Simulation summary

formula, symmetry, method, plasma frequency [eV], rms Fermi velocity [×10⁵ m/s], resistivity times mean free path [×10⁻¹⁶ Ω m²], lowest plasma frequency [eV], highest plasma frequency [eV], resistivity times mean free path along best axis [×10⁻¹⁶ Ω m²]
LaGaAl, P-6m2, DFT (r2SCAN), 3.81, 5.19, 18.2, 3.35, 4.03, 16.7
B1 Rh1 Ru2 Y1, No. 123, DFT (r2SCAN), 4.68, 4.69, 11.3, 3.99, 4.99, 9.71
Ag1 Ca1 Ga4, No. 63, DFT (r2SCAN), 4.58, 7.95, 19.9, 3.82, 5.54, 14.5
Ca1 Ge2 Ni1, No. 63, DFT (r2SCAN), 4.79, 6.15, 13.9, 3.76, 5.52, 10.5